DFT results

Task: estimate the r2SCAN result for Ag2Te2S (C2/m) (remark: without LO-TO splitting).
Answer: top optical phonon 308 cm-1

Task: estimate the HSE06 result for a (100)-oriented surface of In2Ag2AuPd2 (C2/m) (slab thickness = 13.7 Å).
Answer: theoretical band gap 0.0 eV

Task: estimate the HSE06 result for the point defect Ti_{Ge}^{0} in Mo3Ti3Ge2Si (P31m) (27 atoms per supercell, pure elements as reference) (remark: doubtful: it includes the strain energy of another functional's geometry).
Answer: defect formation energy 2.1 eV

Q: What does AM05 give for the point defect As_{P} in PtCs2P2 (C2/c) (substituted fraction x = 1/12) (remark: doubtful: it includes the strain energy of another functional's geometry)?
A: The substitution energy is 0.1 eV.

Task: estimate the PBEsol result for BiY6P2Te3 (P-1).
Answer: lattice constant a 4.154 Å, lattice constant b 8.519 Å and lattice constant c 9.461 Å

Task: estimate the PBEsol+DMFT result for Ga3Cu2Fe (P4/mmm).
Answer: theoretical band gap 0.0 eV

Q: What does optB88-vdW give for the point defect Ir_{Pt} in PtSi2 (Pnnm) (substituted fraction x = 1/8) (remark: doubtful: it includes the strain energy of another functional's geometry)?
A: The substitution energy is 0.0 eV.

Q: What does r2SCAN give for the point defect V_{O}^{0} (site 3 of 5) in Lu2GeSiO7 (Cm) (33 atoms per supercell, pure elements as reference)?
A: The defect formation energy is 4.6 eV.